Computed values

[harmonic transition-state theory on rev-vdW-DF2] dissociation of adsorbed SiClI into SiI* and Cl* on Si-terminated NbSi2(10-12) (remark: this method missed its lab check on barriers; a pose with a barely broken bond is lower): common logarithm of the rate constant of the back reaction in s⁻¹ per site, at 300 °C and unit coverages = 2.5